According to hybrid DFT (HSE06), a (0001) surface slab of YbAl$_2$Ge$_2$ (about 14 Å thick, with In for the outermost Al) has a vacuum work function of 3.54 eV.